Calculations on Be₃₁PdO₃₂ (P1) with DFT-r2SCAN (remark: the magnetic order is undecided) yield a net magnetic moment μ of 0.03 μB per atom. With r2SCAN+U, we obtain for the neutral V_{O} defect in K₄Fe₂O₅ (P2₁/c) a total magnetic moment difference (cell with one vacancy minus perfect cell) of 0.00 μB. With TASK, we obtain for Ca₂Ga₂GeO₇ (P2₁) a TASK-calculated energy separation between the lowest direct gap and the fundamental gap of 0.09 eV. With DFT-r2SCAN, we obtain for ThCo (Cmcm) a formation energy per atom of -0.17 eV atom⁻¹. With DFT-r2SCAN, we obtain for Y₃InC (Pm3̄m) a surface energy γ of the lowest-energy face in its most stable termination at the carbon-rich limit of 0.89 J/m2 and a work function of the most stable termination of the lowest-energy surface in the C-rich limit of 3.08 eV. With r2SCAN+rVV10, we obtain for BiZr₄Te₃ (P6̄m2) a calculated density of 8.11 g/cm³, an energy relative to competing phases of 37 meV atom⁻¹, an E_coh of 5.14 eV atom⁻¹ and a density of states at the Fermi energy of 0.52 per eV per atom. Measurements on BaAl2Si2O8 (celsian, C2/c) find a density of 3.3 g/cm³. Calculations on BaAl2Si2O8 (P-3) with DFT-r2SCAN yield a calculated density of 3.28 g/cm³, an energy relative to competing phases of -46 meV atom⁻¹ and an E_coh of 6.45 eV atom⁻¹. With r2SCAN+D4, we obtain for BiGeTe3 (R-3) a calculated density of 6.41 g/cm³ and an energy relative to competing phases of -35 meV atom⁻¹.